Simulation summary

According to r²SCAN+rVV10, the reaction [C4H10O3P]* + Ru(tmm)(CO)3 → [C4H10O3P]Ru(tmm)(CO)2* + CO (Ru(tmm)(CO)3 = tricarbonyl(trimethylenemethane)ruthenium) at a full inhibitor layer of butylphosphonic acid (bound by BuPO3H2 + OH* → PC4H10O3* + H2O; 3.4 per nm²), less one molecule per cell, on amorphous SiO2 with 4.1 OH/nm² (cell footprint 1.45 nm²) (remark: not checked against measurements; an unconfirmed saddle; one patch of a glass that a learned potential made; the slab has a lower form) has a transition-state energy (relative to the separated reactants) of 1.03 eV and an activation barrier (from the adsorbed state) of 1.74 eV.
At the optB88-vdW//r²SCAN+rVV10 level, the reaction Mo(cht)(CO)3 → Mo(cht)(CO)2* + CO* (Mo(cht)(CO)3 = tricarbonyl(cycloheptatriene)molybdenum) on bare W(110) slab (cell footprint 1.13 nm²) (remark: r2SCAN+rVV10 missed its lab check on barriers) shows a transition-state energy (relative to the separated reactants) of -4.82 eV.